Relaxed structures from a DFT study of interstitial Li at the threading edge (a-type) dislocation in AlN (P63mc)

They can include metastable forms and reference structures, such as a clean host or a free molecule. Learned potentials proposed many of the starting structures, and made any amorphous part.

The defect in the dipole's cell (Al340LiN340, net moment 1 μB), relaxed in r2SCAN:
681
Lattice="26.4386 0 -0.0002 1.6211 26.9622 -0.0001 0 0 9.9566" pbc="T T T"
Al 26.263 19.368 0.002
Al 2.837 19.536 -0.001
Al 27.493 22.131 0.008
Al 22.22 24.447 -0.001
Al 24.397 22.042 0.093
Al 21.765 20.444 1.69
N 8.962 9.059 1.823
N 22.134 16.214 1.821
N 19.246 16.367 1.846
N 20.731 18.913 1.761
N 23.335 19.181 1.802
N 18.957 0.163 1.908
N 22.228 0.167 1.909
N 15.653 0.311 1.905
N 25.554 0.317 1.905
N 2.433 0.477 1.902
N 12.327 0.524 1.903
N 5.743 0.628 1.903
N 9.029 0.662 1.904
N 20.595 2.814 1.9
N 17.357 2.869 1.901
N 23.837 2.853 1.9
N 0.686 2.984 1.9
N 14.068 3.029 1.902
N 4.003 3.151 1.901
N 7.362 3.331 1.905
N 10.716 3.265 1.903
N 19.026 5.499 1.893
N 22.204 5.485 1.892
N 15.828 5.598 1.898
N 25.397 5.553 1.894
N 2.193 5.699 1.9
N 12.56 5.803 1.905
N 5.493 5.92 1.909
N 8.98 6.247 1.931
N 17.608 8.247 1.882
N 20.657 8.177 1.88
N 23.722 8.204 1.881
N 26.77 8.324 1.882
N 14.612 8.416 1.881
N 3.32 8.526 1.879
N 11.725 8.69 1.861
N 6.179 8.81 1.855
N 19.186 10.918 1.869
N 22.173 10.885 1.867
N 25.154 10.985 1.871
N 16.24 11.084 1.875
N 1.651 11.194 1.876
N 13.339 11.329 1.873
N 4.558 11.427 1.87
N 7.466 11.639 1.858
N 10.459 11.601 1.86
N 20.679 13.575 1.851
N 23.633 13.629 1.853
N 17.756 13.743 1.865
N 26.536 13.873 1.87
N 14.859 13.995 1.875
N 3.02 14.082 1.874
N 11.945 14.218 1.872
N 5.959 14.262 1.871
N 8.957 14.31 1.87
N 24.988 16.549 1.853
N 1.48 16.748 1.874
N 16.376 16.664 1.874
N 4.439 16.91 1.878
N 13.448 16.869 1.877
N 7.444 16.992 1.878
N 10.461 16.98 1.878
N 17.979 19.317 1.874
N 26.281 19.395 1.876
N 2.843 19.547 1.887
N 15.04 19.516 1.881
N 5.895 19.649 1.886
N 12.025 19.636 1.884
N 8.966 19.681 1.885
N 20.314 21.789 1.895
N 24.256 21.95 1.908
N 16.98 22.064 1.897
N 27.486 22.117 1.897
N 13.76 22.238 1.894
N 4.238 22.252 1.895
N 7.413 22.328 1.894
N 10.582 22.326 1.893
N 22.227 24.407 1.925
N 18.854 24.546 1.908
N 25.631 24.626 1.909
N 2.496 24.782 1.903
N 15.523 24.773 1.902
N 5.767 24.919 1.9
N 12.249 24.93 1.9
N 9.01 24.98 1.899
Al 22.115 17.94 2.441
Al 18.967 1.98 2.479
Al 22.219 1.981 2.48
Al 15.685 2.118 2.479
Al 25.509 2.109 2.482
Al 2.379 2.267 2.481
Al 12.359 2.33 2.48
Al 5.71 2.432 2.479
Al 9.028 2.477 2.479
Al 20.61 4.616 2.479
Al 17.407 4.672 2.479
Al 23.813 4.653 2.479
Al 0.608 4.774 2.481
Al 14.16 4.825 2.482
Al 3.886 4.938 2.483
Al 10.84 5.047 2.511
Al 7.267 5.131 2.494
Al 19.108 7.296 2.479
Al 22.196 7.283 2.478
Al 16.048 7.394 2.482
Al 25.284 7.35 2.48
Al 1.905 7.489 2.483
Al 13.047 7.577 2.486
Al 4.885 7.68 2.485
Al 10.188 7.887 2.487
Al 7.675 7.974 2.499
Al 17.666 10.041 2.476
Al 20.671 9.967 2.473
Al 23.691 9.996 2.474
Al 26.684 10.122 2.477
Al 14.711 10.216 2.477
Al 3.186 10.324 2.477
Al 11.807 10.477 2.474
Al 6.082 10.575 2.476
Al 8.951 10.758 2.474
Al 19.178 12.698 2.468
Al 22.17 12.664 2.464
Al 25.146 12.773 2.469
Al 16.239 12.878 2.473
Al 1.623 12.995 2.473
Al 13.335 13.122 2.475
Al 4.541 13.21 2.476
Al 7.468 13.387 2.479
Al 10.43 13.355 2.478
Al 20.658 15.335 2.455
Al 23.643 15.398 2.455
Al 17.736 15.526 2.467
Al 26.514 15.675 2.467
Al 14.851 15.791 2.475
Al 3.005 15.872 2.476
Al 5.961 16.034 2.48
Al 11.926 15.994 2.479
Al 8.95 16.079 2.48
Al 19.275 18.134 2.45
Al 24.87 18.356 2.457
Al 1.388 18.537 2.48
Al 16.446 18.461 2.476
Al 4.396 18.693 2.48
Al 13.498 18.654 2.479
Al 7.438 18.772 2.48
Al 10.483 18.76 2.479
Al 18.52 21.051 2.459
Al 25.926 21.158 2.478
Al 2.685 21.326 2.479
Al 15.307 21.289 2.47
Al 5.845 21.432 2.478
Al 12.142 21.418 2.476
Al 8.994 21.465 2.478
Al 20.48 23.606 2.456
Al 24.022 23.707 2.455
Al 17.125 23.848 2.475
Al 27.335 23.89 2.485
Al 4.165 24.036 2.481
Al 13.845 24.027 2.476
Al 7.4 24.117 2.479
Al 10.616 24.116 2.478
Al 22.212 26.25 2.483
Al 18.897 26.363 2.477
Al 25.551 26.411 2.484
Al 2.433 26.568 2.482
Al 15.568 26.572 2.477
Al 5.738 26.712 2.479
Al 12.272 26.731 2.477
Al 9.012 26.779 2.478
Li 22.599 21.883 3.634
N 10.223 7.81 4.345
N 7.649 7.868 4.347
N 8.947 10.727 4.331
N 22.172 12.652 4.348
N 20.658 15.327 4.328
N 23.661 15.375 4.33
N 22.167 17.941 4.282
N 19.281 18.127 4.32
N 24.918 18.316 4.339
N 18.968 1.995 4.392
N 22.222 1.996 4.392
N 15.682 2.141 4.391
N 25.505 2.127 4.39
N 2.377 2.295 4.39
N 12.352 2.357 4.394
N 5.711 2.458 4.394
N 9.027 2.5 4.395
N 20.612 4.626 4.383
N 17.41 4.683 4.385
N 23.812 4.666 4.383
N 0.602 4.789 4.384
N 14.162 4.844 4.389
N 3.878 4.958 4.389
N 10.809 5.089 4.394
N 7.267 5.153 4.397
N 19.113 7.293 4.371
N 22.196 7.282 4.371
N 25.278 7.348 4.371
N 16.06 7.385 4.371
N 1.887 7.477 4.37
N 13.074 7.553 4.365
N 4.849 7.65 4.364
N 17.66 10.028 4.364
N 20.669 9.959 4.361
N 23.693 9.986 4.361
N 26.689 10.104 4.364
N 14.703 10.195 4.366
N 3.19 10.301 4.365
N 11.801 10.449 4.358
N 6.085 10.543 4.354
N 19.169 12.685 4.352
N 25.16 12.751 4.353
N 16.223 12.858 4.361
N 1.638 12.97 4.363
N 13.318 13.099 4.364
N 4.555 13.187 4.362
N 10.418 13.333 4.354
N 7.473 13.366 4.354
N 17.725 15.51 4.351
N 26.533 15.646 4.357
N 14.838 15.769 4.365
N 3.02 15.85 4.366
N 5.97 16.02 4.365
N 11.917 15.977 4.364
N 8.949 16.067 4.364
N 16.449 18.441 4.366
N 1.413 18.518 4.372
N 13.499 18.643 4.372
N 4.408 18.684 4.375
N 7.443 18.768 4.373
N 10.485 18.754 4.373
N 18.482 21.073 4.389
N 26.078 21.161 4.378
N 2.719 21.335 4.388
N 15.305 21.295 4.386
N 5.855 21.44 4.384
N 12.145 21.424 4.383
N 8.998 21.472 4.382
N 20.5 23.611 4.394
N 23.946 23.616 4.392
N 17.127 23.876 4.394
N 27.328 23.919 4.402
N 13.846 24.046 4.389
N 4.166 24.06 4.393
N 7.402 24.135 4.388
N 10.617 24.132 4.387
N 22.217 26.261 4.406
N 18.896 26.387 4.394
N 25.536 26.413 4.395
N 2.432 26.599 4.392
N 15.564 26.601 4.392
N 5.739 26.739 4.392
N 9.012 26.802 4.391
N 12.269 26.755 4.391
N 21.626 20.631 4.808
Al 12.565 5.811 4.944
Al 5.473 5.928 4.939
Al 8.96 6.308 4.868
Al 8.956 9 4.944
Al 22.151 16.23 4.927
Al 19.251 16.36 4.948
Al 24.997 16.527 4.945
Al 20.793 18.934 4.935
Al 23.368 19.247 4.909
Al 18.954 0.189 4.97
Al 22.231 0.195 4.973
Al 15.646 0.341 4.967
Al 25.553 0.338 4.972
Al 2.434 0.507 4.97
Al 12.321 0.55 4.965
Al 5.743 0.651 4.967
Al 9.027 0.682 4.965
Al 20.597 2.834 4.967
Al 17.356 2.892 4.966
Al 23.839 2.877 4.967
Al 0.684 3.008 4.966
Al 14.065 3.056 4.963
Al 4 3.177 4.963
Al 10.712 3.298 4.956
Al 7.36 3.353 4.957
Al 19.03 5.51 4.963
Al 22.205 5.498 4.963
Al 15.836 5.609 4.96
Al 25.393 5.567 4.962
Al 2.179 5.71 4.957
Al 17.611 8.243 4.965
Al 20.658 8.178 4.963
Al 23.721 8.204 4.962
Al 26.766 8.319 4.963
Al 14.617 8.402 4.966
Al 3.311 8.51 4.965
Al 11.722 8.659 4.957
Al 6.183 8.769 4.958
Al 19.182 10.911 4.962
Al 22.175 10.88 4.959
Al 25.16 10.975 4.961
Al 16.23 11.068 4.964
Al 1.659 11.175 4.962
Al 13.326 11.306 4.963
Al 4.568 11.403 4.964
Al 7.472 11.61 4.963
Al 10.443 11.571 4.962
Al 20.678 13.573 4.953
Al 23.642 13.62 4.953
Al 17.745 13.729 4.959
Al 26.549 13.851 4.957
Al 14.843 13.971 4.963
Al 3.033 14.059 4.964
Al 5.969 14.242 4.966
Al 11.928 14.196 4.966
Al 8.954 14.293 4.965
Al 16.369 16.64 4.963
Al 1.489 16.724 4.964
Al 13.439 16.849 4.968
Al 4.447 16.894 4.97
Al 7.447 16.981 4.969
Al 10.458 16.967 4.969
Al 18.004 19.291 4.965
Al 26.294 19.372 4.968
Al 2.852 19.537 4.976
Al 15.051 19.5 4.973
Al 5.9 19.645 4.973
Al 12.029 19.629 4.972
Al 8.969 19.678 4.971
Al 20.173 21.814 5.008
Al 16.957 22.077 4.972
Al 27.549 22.132 4.993
Al 13.758 22.247 4.97
Al 4.255 22.264 4.977
Al 7.418 22.338 4.972
Al 10.584 22.334 4.97
Al 22.22 24.437 4.994
Al 18.846 24.58 4.969
Al 25.616 24.622 4.985
Al 2.499 24.813 4.978
Al 15.517 24.799 4.97
Al 5.77 24.941 4.972
Al 12.247 24.949 4.968
Al 9.011 24.997 4.969
Al 24.511 21.89 5.122
N 11.725 8.69 6.839
N 6.179 8.81 6.833
N 8.962 9.059 6.802
N 19.186 10.918 6.847
N 22.173 10.886 6.845
N 25.154 10.986 6.848
N 4.558 11.427 6.849
N 7.466 11.639 6.836
N 10.459 11.601 6.838
N 20.678 13.577 6.828
N 23.633 13.63 6.831
N 17.756 13.744 6.844
N 26.536 13.874 6.849
N 5.959 14.262 6.85
N 8.957 14.31 6.849
N 22.134 16.212 6.783
N 19.246 16.369 6.821
N 24.986 16.553 6.838
N 20.73 18.945 6.81
N 23.324 19.211 6.807
N 17.97 19.321 6.846
Al 21.761 20.512 6.796
N 18.958 0.165 6.886
N 22.226 0.172 6.888
N 15.653 0.313 6.883
N 25.553 0.317 6.881
N 2.432 0.478 6.88
N 12.326 0.525 6.882
N 5.743 0.628 6.881
N 9.029 0.662 6.882
N 20.595 2.816 6.878
N 17.357 2.87 6.879
N 23.837 2.854 6.879
N 0.686 2.984 6.878
N 14.068 3.03 6.88
N 4.003 3.151 6.879
N 7.362 3.331 6.883
N 10.716 3.265 6.881
N 19.025 5.499 6.871
N 22.204 5.486 6.87
N 15.828 5.598 6.876
N 25.397 5.553 6.873
N 2.193 5.699 6.878
N 12.56 5.803 6.883
N 5.493 5.92 6.887
N 8.98 6.247 6.909
N 17.608 8.248 6.86
N 20.657 8.177 6.859
N 23.722 8.204 6.859
N 26.77 8.325 6.86
N 14.612 8.416 6.859
N 3.32 8.526 6.857
N 16.24 11.085 6.853
N 1.651 11.194 6.854
N 13.339 11.329 6.851
N 14.859 13.995 6.853
N 3.02 14.081 6.852
N 11.945 14.218 6.85
N 1.481 16.747 6.853
N 16.376 16.665 6.853
N 4.44 16.909 6.857
N 13.447 16.869 6.856
N 7.445 16.992 6.857
N 10.461 16.979 6.856
N 26.292 19.401 6.855
N 2.849 19.546 6.866
N 15.036 19.517 6.859
N 5.897 19.648 6.865
N 12.023 19.636 6.862
N 8.966 19.681 6.863
N 20.239 21.812 6.937
N 24.366 21.963 6.923
N 16.967 22.065 6.881
N 27.51 22.116 6.894
N 13.757 22.239 6.874
N 4.246 22.253 6.877
N 7.415 22.328 6.873
N 10.581 22.326 6.872
N 22.224 24.406 6.907
N 18.856 24.553 6.885
N 25.618 24.627 6.888
N 2.495 24.784 6.883
N 15.522 24.775 6.881
N 5.767 24.92 6.879
N 12.249 24.931 6.878
N 9.011 24.98 6.878
Al 19.178 12.698 7.445
Al 22.169 12.665 7.44
Al 25.146 12.773 7.446
Al 20.659 15.337 7.428
Al 23.639 15.4 7.429
Al 17.737 15.526 7.444
Al 26.513 15.678 7.442
Al 22.121 17.937 7.391
Al 19.263 18.134 7.424
Al 24.862 18.373 7.408
Al 18.968 1.981 7.458
Al 22.219 1.983 7.459
Al 15.684 2.119 7.457
Al 25.509 2.109 7.459
Al 2.378 2.268 7.459
Al 12.359 2.33 7.458
Al 5.71 2.432 7.458
Al 9.028 2.477 7.457
Al 20.61 4.617 7.457
Al 17.407 4.672 7.457
Al 23.813 4.654 7.458
Al 0.608 4.774 7.459
Al 14.16 4.825 7.46
Al 3.886 4.938 7.461
Al 10.839 5.047 7.49
Al 7.267 5.132 7.473
Al 19.108 7.297 7.457
Al 22.196 7.283 7.456
Al 16.048 7.394 7.46
Al 25.284 7.351 7.458
Al 1.905 7.489 7.461
Al 13.046 7.577 7.464
Al 4.885 7.68 7.463
Al 10.188 7.887 7.465
Al 7.675 7.974 7.478
Al 17.666 10.041 7.454
Al 20.671 9.967 7.451
Al 23.691 9.997 7.451
Al 26.684 10.122 7.455
Al 14.711 10.216 7.456
Al 3.186 10.324 7.455
Al 11.807 10.477 7.452
Al 6.082 10.575 7.454
Al 8.952 10.758 7.452
Al 16.239 12.878 7.451
Al 1.623 12.995 7.451
Al 13.335 13.122 7.453
Al 4.542 13.21 7.454
Al 7.468 13.387 7.457
Al 10.43 13.354 7.457
Al 14.851 15.791 7.453
Al 3.005 15.872 7.454
Al 5.961 16.034 7.458
Al 11.926 15.994 7.457
Al 8.95 16.079 7.458
Al 1.389 18.537 7.455
Al 16.442 18.462 7.454
Al 4.398 18.691 7.458
Al 13.496 18.654 7.457
Al 7.439 18.772 7.458
Al 10.483 18.76 7.458
Al 18.5 21.051 7.456
Al 25.948 21.16 7.472
Al 2.696 21.325 7.462
Al 15.302 21.289 7.452
Al 5.848 21.432 7.459
Al 12.141 21.418 7.455
Al 8.994 21.465 7.457
Al 20.49 23.61 7.462
Al 23.996 23.662 7.46
Al 17.127 23.851 7.452
Al 27.325 23.894 7.456
Al 4.164 24.037 7.459
Al 13.845 24.027 7.455
Al 7.4 24.117 7.457
Al 10.616 24.116 7.456
Al 22.214 26.251 7.461
Al 18.897 26.365 7.456
Al 25.547 26.409 7.456
Al 2.432 26.569 7.46
Al 15.568 26.574 7.456
Al 5.737 26.712 7.458
Al 12.272 26.732 7.456
Al 9.012 26.779 7.456
N 22.131 17.853 9.233
N 19.112 7.293 9.349
N 22.196 7.282 9.349
N 25.279 7.348 9.349
N 16.059 7.384 9.349
N 1.888 7.478 9.348
N 13.074 7.553 9.344
N 4.849 7.651 9.342
N 10.223 7.81 9.323
N 7.648 7.868 9.325
N 17.658 10.025 9.342
N 20.668 9.956 9.339
N 23.694 9.984 9.339
N 26.69 10.104 9.342
N 14.702 10.194 9.344
N 3.19 10.302 9.343
N 11.801 10.449 9.337
N 6.084 10.544 9.332
N 8.947 10.727 9.31
N 22.17 12.646 9.326
N 19.163 12.676 9.329
N 25.163 12.747 9.331
N 16.22 12.855 9.339
N 1.637 12.971 9.341
N 13.317 13.099 9.342
N 4.554 13.188 9.34
N 10.418 13.333 9.333
N 7.472 13.367 9.332
N 20.644 15.303 9.306
N 23.659 15.36 9.308
N 17.719 15.504 9.329
N 26.53 15.649 9.333
N 14.836 15.769 9.343
N 3.016 15.854 9.344
N 5.967 16.021 9.343
N 11.916 15.978 9.343
N 8.948 16.068 9.342
N 19.254 18.105 9.289
N 24.891 18.324 9.304
N 16.448 18.443 9.345
N 18.966 1.999 9.37
N 22.221 2.002 9.37
N 15.681 2.142 9.37
N 25.509 2.135 9.367
N 2.378 2.295 9.369
N 12.352 2.356 9.373
N 5.711 2.457 9.373
N 9.027 2.499 9.373
N 20.612 4.627 9.361
N 17.409 4.684 9.363
N 23.813 4.668 9.361
N 0.603 4.792 9.362
N 14.161 4.843 9.367
N 3.878 4.958 9.367
N 10.809 5.089 9.372
N 7.267 5.153 9.375
N 1.388 18.527 9.351
N 13.499 18.644 9.35
N 4.397 18.687 9.354
N 7.439 18.769 9.352
N 10.483 18.755 9.351
N 18.531 21.057 9.381
N 25.931 21.162 9.393
N 2.68 21.333 9.371
N 15.318 21.294 9.367
N 5.843 21.44 9.364
N 12.148 21.424 9.362
N 8.996 21.472 9.361
N 20.501 23.641 9.386
N 23.974 23.726 9.39
N 17.133 23.872 9.371
N 27.317 23.919 9.375
N 13.848 24.045 9.367
N 4.161 24.057 9.37
N 7.4 24.134 9.367
N 10.617 24.132 9.366
N 22.213 26.274 9.383
N 18.895 26.388 9.375
N 25.546 26.441 9.372
N 2.43 26.598 9.372
N 15.565 26.599 9.371
N 5.738 26.738 9.37
N 9.012 26.801 9.369
N 12.269 26.754 9.37
N 21.812 20.572 9.725
Al 8.96 6.308 9.846
Al 20.784 18.887 9.848
Al 18.953 0.193 9.947
Al 22.23 0.201 9.949
Al 15.646 0.341 9.945
Al 25.557 0.35 9.95
Al 2.434 0.506 9.948
Al 12.321 0.549 9.944
Al 5.743 0.65 9.945
Al 9.027 0.681 9.943
Al 20.596 2.836 9.945
Al 17.355 2.892 9.944
Al 23.84 2.879 9.944
Al 0.686 3.011 9.944
Al 14.064 3.055 9.941
Al 4 3.176 9.942
Al 10.712 3.297 9.935
Al 7.36 3.353 9.935
Al 19.029 5.51 9.941
Al 22.205 5.498 9.941
Al 15.835 5.608 9.938
Al 25.394 5.567 9.94
Al 2.18 5.711 9.936
Al 12.565 5.811 9.922
Al 5.473 5.928 9.917
Al 17.61 8.242 9.943
Al 20.657 8.176 9.941
Al 23.721 8.203 9.941
Al 26.767 8.319 9.942
Al 14.616 8.402 9.944
Al 3.311 8.511 9.943
Al 11.722 8.659 9.936
Al 6.183 8.77 9.936
Al 8.956 9.001 9.923
Al 19.18 10.905 9.94
Al 22.175 10.876 9.938
Al 25.161 10.972 9.939
Al 16.229 11.066 9.942
Al 1.659 11.175 9.94
Al 13.325 11.306 9.941
Al 4.568 11.403 9.942
Al 7.472 11.61 9.941
Al 10.442 11.572 9.941
Al 20.672 13.556 9.932
Al 23.644 13.608 9.932
Al 17.743 13.724 9.937
Al 26.548 13.851 9.934
Al 14.842 13.971 9.941
Al 3.032 14.061 9.942
Al 5.968 14.243 9.945
Al 11.928 14.196 9.944
Al 8.953 14.294 9.944
Al 22.137 16.177 9.92
Al 19.244 16.346 9.929
Al 24.992 16.515 9.919
Al 16.367 16.64 9.94
Al 1.484 16.727 9.943
Al 13.438 16.849 9.947
Al 4.444 16.895 9.949
Al 7.445 16.982 9.948
Al 10.457 16.967 9.947
Al 23.308 19.077 9.889
Al 20.29 21.813 9.892
Al 13.764 22.247 9.949
Al 10.584 22.334 9.949
Al 18.848 24.578 9.946
Al 15.52 24.795 9.946
Al 5.767 24.939 9.95
Al 12.248 24.948 9.946
Al 9.01 24.996 9.947
Al 18.006 19.284 9.952
Al 15.052 19.5 9.952
Al 5.894 19.645 9.952
Al 12.029 19.629 9.95
Al 8.967 19.678 9.95
Al 16.982 22.073 9.95
Al 4.236 22.262 9.954
Al 7.413 22.337 9.95
Al 25.633 24.663 9.953
Al 2.494 24.808 9.953
